crystal; symmetry; case; method; remark; result
c-Si; -; substitutional As adjacent to the vacancy, charge 0, spin 1/2, about Cs symmetry, nucleus: Si with 4 Si at 2.36 Å, 5.91 Å from the atom with the most spin; DD-PBE0 on HSE06 geometries; -; Voronoi spin population of the atom 0.016 electrons
beta-Si3N4; P63/m; Sb on Si's site, charge 0, spin 1/2, about Cs symmetry, nucleus: Si with 4 N at 1.71 to 1.74 Å, 5.89 Å from the atom with the most spin, mean of 2 alike; DD-PBE0 on HSE06 geometries; this charge is never the stable one; Voronoi spin population of the atom 0.003 electrons
4H-CSi; -; interstitial Fe, 4H polytype, charge -1, spin 1/2, about C1 symmetry, nucleus: Fe with 4 C at 1.98 to 2.02 Å and 6 Si at 2.19 to 2.27 Å, part of the defect and with the most spin; HSE; -; "Voronoi spin population of the atom 1.021 electrons; PAW-sphere s spin population of the atom 0.005 electrons; site-projected net spin of p character (PAW sphere) 0.018 electrons; Nd↑ − Nd↓ in the atom's PAW sphere 0.988 electrons"
zinc-blende Si0.5Ge0.5; -; B dopant on a Si site adjacent to a Si-site vacancy, an ordered alloy, charge 0, spin 1/2, about Cs symmetry, nucleus: Ge with 3 Si at 2.40 to 2.41 Å, with the most spin; r2SCAN on HSE06 geometries; -; Voronoi spin population of the atom 0.384 electrons
cubic O3Y2; Ia-3; F dopant on an O site, charge 0, spin 1/2, about C1 symmetry, nucleus: Y with 6 O at 2.24 to 2.37 Å, 3.67 Å from the atom with the most spin; PBEsol on HSE06 geometries; this charge is never the stable one; Voronoi spin population of the atom 0.121 electrons
monoclinic HfO2; P21/c; Mn dopant on a Hf site, charge -1, spin 2, about C1 symmetry, nucleus: Hf with 7 O at 2.04 to 2.25 Å, 3.1 Å from the atom with the most spin; DD-PBE0 on HSE06 geometries; -; Voronoi spin population of the atom 0.003 electrons
α-quartz O2Si; -; Cu dopant on a Si site, charge -2, spin 1/2, about C2 symmetry, nucleus: Si with 4 O at 1.55 to 1.65 Å, 3.12 Å from the atom with the most spin, mean of 2 alike; PBEsol on HSE06 geometries; -; Voronoi spin population of the atom 0.005 electrons
hafnon (HfO4Si); -; Si-site vacancy, charge 0, spin 1, about C1 symmetry, nucleus: Hf with 8 O at 2.01 to 2.39 Å, 3.32 Å from the atom with the most spin; DD-PBE0 on HSE06 geometries; "a lower, rearranged state exists; the state is in doubt"; Voronoi spin population of the atom 0.009 electrons
N2OSi2; Cmc21; Ge dopant on a Si site, charge -1, spin 1/2, about C1 symmetry, nucleus: Si with 1 O at 1.64 Å and 3 N at 1.67 to 1.73 Å, 3.01 Å from the atom with the most spin; r2SCAN on HSE06 geometries; this charge is never the stable one; Voronoi spin population of the atom 0.008 electrons